Simulation summary

MnPd2Sn4 (space group R-3m) by DFT (r2SCAN) → sizes of spin moments (with spin-orbit coupling, Mn) 3.96 μB
Ti3Au4In (space group P4/mmm, no. 123) by DFT (r2SCAN) → absorption of a small sphere in water (400 to 700 nm) 18 μm²/μm³, absorption of a small sphere in water (700 to 1350 nm) 5.2 μm²/μm³
C12H11NO2S (space group P-1, no. 2) by r2SCAN+rVV10 → energy of formation 0.0 eV per atom
LiYAs2O7 (space group C2, no. 5) by r2SCAN shifted to the HSE06 gap → onset of direct absorption at 1 per μm 5.98 eV, calculated onset above band gap 0.16 eV, onset of direct absorption at 10 per μm 6.85 eV, direct absorption at 589 nm 0.00 per μm, efficiency of an ideal solar cell 0.5 μm thick by direct absorption 0.0 %
Zr4RhSi (space group I422, no. 97) by DFT (r2SCAN) → field gradient Vzz (Zr) 6.74 ×10²¹ V/m², field gradient's asymmetry (Zr) 0.95, quadrupole coupling size (Zr) 28.7 MHz, highest NQR line (Zr) 7.65 MHz, field gradient Vzz (Rh) -8.16 ×10²¹ V/m², field gradient's asymmetry (Rh) 0.00
Sc5BS4 (space group I4/m) by DFT (r2SCAN) → volume 17 Å³ per atom
BiCuS2 (space group R-3m, no. 166) by r2SCAN+rVV10 → electrons per atom (filled shells, Bi 6s) 2.0, band centre from the valence band top (filled shells, Bi 6s) -10.12 eV, electrons per atom (filled shells, Bi 6p) 2.1, electrons per atom (filled shells, Cu 3d) 9.7, band centre from the valence band top (filled shells, Cu 3d) -1.43 eV, electrons per atom (filled shells, S 3p) 4.8
Cs3KMn2Cl8 (space group P-3m1, no. 164) by r2SCAN+U+rVV10 → electrons per atom (filled shells, Cs 5p) 6.0, band centre from the valence band top (filled shells, Cs 5p) -6.76 eV, electrons per atom (filled shells, K 3p) 6.0, band centre from the valence band top (filled shells, K 3p) -11.71 eV, electrons per atom (filled shells, Mn 3d) 5.2, band centre from the valence band top (filled shells, Mn 3d) -2.25 eV
Ni2RhPt3 (space group P4/mmm) by DFT (r2SCAN) → site moments (Ni) 1.01 μB, site moments (Rh) 0.97 μB
Sr16Ru15O48 (space group P-1, no. 2) by DFT (r2SCAN) → calculated whole band gap of the insulating spin 0.60 eV
Sr5Ca2 (space group C2/c, no. 15) by DFT (r2SCAN) (remark: metallic, and in good metals electrons carry most of the heat) → bulk over shear modulus 1.88, longitudinal sound speed 3.13 km/s, transverse sound speed 1.75 km/s, mean sound speed 1.94 km/s, Debye temperature 154 K, minimum lattice thermal conductivity 0.26 W/(m K)
YAgAu3 (space group P21/m) by DFT (r2SCAN) → colour CIELAB (L*) 80, colour CIELAB (a*) -1, colour CIELAB (b*) 8, colour CIELAB (C*) 8
Mn2Te3 (space group P6_3/mcm, no. 193) by DFT (r2SCAN) → magnetisation 0.72 T, spin polarisation at Fermi level 95 %
Y3ScRh8 (space group R3m, no. 160) by DFT (r2SCAN) → permittivity at 633 nm (ε1) -15, permittivity at 633 nm (ε2) 31
ScZnGa6 (space group Cmmm, no. 65) by DFT (r2SCAN) → interband ε2 (0.5 eV) 182, interband ε2 (0.75 eV) 113, interband ε2 (1 eV) 69, interband ε2 (1.25 eV) 55, interband ε2 (1.5 eV) 48, interband ε2 (2 eV) 32
Ti4FeIr (space group P4/mmm), 193Ir Mössbauer spectrum by DFT (r2SCAN) → isomer shift against Ir metal (Ir) 1.49 mm/s